Simulation summary

DFT-PBEsol gives a (010) slab of monoclinic Y2ScGaN4 (No. 12) (8.1 Å film) an electron affinity of 2.74 eV.
r²SCAN+rVV10 gives the (11-20) surface of PbSnO3 (R-3) (5.5 Å film) an electron affinity of 3.52 eV.
DFT-r2SCAN gives a (001) slab of monoclinic Ba4GeBr4 (No. 12) (10.0 Å film) an electron affinity of 2.34 eV.
DFT-r2SCAN predicts that a (110) slab of tetragonal KTaN2 (No. 122) (4.1 Å film) has an electron affinity of 2.56 eV.